Calculated properties

| Formula | Space group | System | Functional | Remark | Result |
|---|---|---|---|---|---|
| wurtzite GaN | - | Be–F defect pair (Be_Ga–F_i), charge -1, Cs symmetry, local vibrational mode: the 2nd highest of 7 | DFT-r2SCAN | may lie within the host's longitudinal optical band | harmonic wavenumber 782 cm^-1 |
| wurtzite AlN | P63mc | Si on Al's site next to a vacancy of Al, net spin 1 μB at charge -1 and 0 μB at charge -2, in a metastable form at charge -1 | DFT-r2SCAN | this method missed its lab check | (−/2−) double acceptor level above the valence band 1.92 eV; (−/2−) double acceptor level below the conduction band 2.98 eV |